Q: What does DFT-PBEsol give for the (0001) surface plane of Pt3MnSb8 (space group No. 148) (11.1 Å film) (remark: not the ground state)?
A: The vacuum work function is 4.54 eV.